Crystal & Space group & System & Theory & Remark & Result & experimental value \\
\hline
K$_4$CdP$_2$ & #166 & - & r2SCAN & - & hole effective mass (harmonic mean over directions) 2.366 mₑ & - \\
LiSrLaHf$_3$O$_9$ & #156 & - & PBE & - & hole effective mass (harmonic mean over directions) 1.579 mₑ & - \\
monoclinic Li$_2$ZrO$_3$ & - & biaxially strained by -1% in the (001) plane & RPBE & doubtful & hole effective mass (harmonic mean over directions) 1.481 mₑ & - \\
Cs$_2$HfS$_3$ & #11 & uniaxial ε_[001] = -2.25%, ε$_⊥$ = 0 & PBEsol & doubtful & hole effective mass (harmonic mean over directions) 0.800 mₑ & - \\
Sr2ZrTiO6 & Fm-3m & -2% biaxial strain in the (111) plane & PBEsol & - & hole effective mass (harmonic mean over directions) 1.220 mₑ; total energy per atom referenced to zero strain 10.69 meV per atom; direction-averaged in-plane stress σ$_{ip}$ (positive for tension) -6.495 GPa & - \\
Ca2BiNbO6 & I4/m & on the lattice of Sr2BiNbO6 & PBEsol & - & hole effective mass (harmonic mean over directions) 0.466 mₑ & - \\
ordered W$_{0.75}$Mo$_{0.25}$S$_2$ & #44 & - & vdW-DF-cx & - & hole effective mass (harmonic mean over directions) 0.646 mₑ & - \\
Al$_3$PAsSb & #8 & - & PBE & doubtful & hole effective mass (harmonic mean over directions) 0.417 mₑ & - \\
WMo$_3$S$_6$Se$_2$ & #8 & P = 2 GPa & r²SCAN+D3(BJ) & - & hole effective mass (harmonic mean over directions) 0.704 mₑ & - \\
gray Se & - & biaxially strained by +3% in the (0001) plane, cell otherwise fixed & LAK & - & hole effective mass (harmonic mean over directions) 0.502 mₑ & unstrained Se (trigonal, P3121): hole mass = 1.4 m_e (density-of-states) \\
K$_3$NaTe$_2$O$_6$ & #147 & biaxially strained by -3.6% in the (0001) plane, cell otherwise fixed & optB86b-vdW & - & hole effective mass (harmonic mean over directions) 2.072 mₑ & - \\
SnCdO$_2$ & #99 & fixed SnZnO$_2$ cell & r²SCAN+rVV10 & - & hole effective mass (harmonic mean over directions) 0.709 mₑ & - \\
ordered Ga$_{0.5}$Al$_{0.5}$N & #156 & - & PBE & - & hole effective mass (harmonic mean over directions) 0.681 mₑ & - \\
GaAl$_4$P$_3$As$_2$ & #44 & biaxially strained by +1% in the (001) plane & PBE & - & hole effective mass (harmonic mean over directions) 0.421 mₑ; total energy per atom referenced to zero strain 1.574 meV per atom; direction-averaged in-plane stress σ$_{ip}$ (positive for tension) 1.157 GPa & - \\
ordered ZrS$_{1.5}$Se$_{0.5}$ & #156 & - & PBE & - & hole effective mass (harmonic mean over directions) 0.293 mₑ & - \\
Y$_3$GeN$_3$O$_2$ & #42 & biaxially strained by +0.75% in the (001) plane & PBEsol & - & hole effective mass (harmonic mean over directions) 0.955 mₑ; total energy per atom referenced to zero strain 1.290 meV per atom; direction-averaged in-plane stress σ$_{ip}$ (positive for tension) 2.401 GPa & - \\